HSE06 (partly with r²SCAN force constants) + T-matrix and Boltzmann transport predicts that Si-site Ta (Ta_Si) in beta-SiC (charge state +1, free-carrier scattering neglected, defect concentration 1 × 10²⁰ cm⁻³) (remark: the same calculation in r2SCAN missed its lab check on dopants that give free carriers; from a small supercell, whose images affect the defect strongly) has a lattice thermal conductivity at 300 K with defect scattering from the mass difference only of 182 W/(m·K).

r²SCAN + T-matrix and Boltzmann transport predicts that O-site As (As_O) in β-Ga₂O₃ [C2/m] (threefold-coordinated O site with two tetrahedral Ga neighbors, +1 charge state, free-carrier scattering neglected, defect concentration 1×10²⁰ cm⁻³, directionally averaged) (remark: this method missed its lab check on dopants that give free carriers; the defect's scattering is probably a little low) has a phonon thermal conductivity at 300 K with mean free paths limited to 20 nm by boundary scattering of 4.97 W/(m·K), a phonon thermal conductivity at 300 K with mean free paths limited to 100 nm by boundary scattering of 7.54 W/(m·K) and a phonon thermal conductivity at 300 K with mean free paths limited to 1000 nm by boundary scattering of 11.2 W/(m·K).